DFT results

formula & symmetry & system & theory & remark & result \\
\hline
Zn$_2$Al & P-3m1 & - & rSCAN & doubtful & average band velocity magnitude at E$_F$ 12.69 10⁵ m/s \\
Cd$_2$Zn$_3$S$_2$Se$_3$ & Imm2 & -2.25% uniaxial strain along [010] & LDA & - & strain energy E$_s$ 2.630 meV atom⁻¹; longitudinal stress in uniaxial tension (+) or compression (−) -1.667 GPa \\
MgPd2O3 & C2/m & on the lattice of MgNi2O3 & HSE06 & - & computed band-gap energy 0.00 eV \\
Cu$_2$GeS$_3$ & Imm2 & -1.5% uniaxial strain along [010] & HSE06 & - & lowest optical phonon frequency at Γ (imaginary shown as negative) 68.67 cm⁻¹ \\
Nb$_2$TiNi & P4mm & - & r²SCAN & - & ρ$_{0λ}$ along c 29.69 10⁻¹⁶ Ω m² \\
Mg2HgZnTe2S2 & Fmm2 & - & MACE-MPA-0 (machine-learned potential) & - & incompressibility 40 GPa \\
Ba$_3$SrAsBiO & Imm2 & - & SevenNet-l3i5 (machine-learned potential) & - & incompressibility 24 GPa \\
CdGa$_4$P$_4$Se & R3m & -0.5% uniaxial strain along [0001] & DD-r2SCANH & - & computed lowest direct band-gap energy E$_{dir}$ 2.298 eV \\
CaAuZn$_2$Sn & I4mm & - & HSE12s & - & N(E) within ~0.2 eV of E$_F$ 0.367 states/eV per atom \\
Li$_3$PSe$_4$ & P-43m & - & MVS & - & harmonic mean of the directional hole effective masses 1.755 m_e \\
Ag$_3$SF & R3 & - & PBEsol & - & incompressibility 58 GPa \\
Ba$_3$Ca$_3$Bi$_2$SbH$_3$ & R32 & - & PBEsol & doubtful & relative permittivity ε$_r$ (electronic contribution, averaged over directions) 9.369; n$_{avg}$ (long-wavelength limit, mean over directions) 3.061 \\
RhIr$_2$Mg$_3$ & P4/mmm & on the lattice of RhNi2Mg3 & MS-B86bl & - & computed band-gap energy 0.00 eV \\
Sn$_2$ZrS$_3$Se$_3$ & P3m1 & at 2 GPa & HSE06+D3(BJ) & - & computed band-gap energy 1.01 eV \\
KAg$_3$TiSe$_4$ & P-43m & - & PBEsol & - & lowest optical phonon frequency at Γ (imaginary shown as negative) 37.74 cm⁻¹; relative permittivity ε$_r$ (electronic contribution, averaged over directions) 5.850; n$_{avg}$ (long-wavelength limit, mean over directions) 2.419; optical anisotropy Δn (n$_e$ − n$_o$) 0.000 \\
MgZn$_3$Se$_4$ & R3m & on the lattice of CdZn3Se4 & HSE06 & - & computed band-gap energy 2.39 eV \\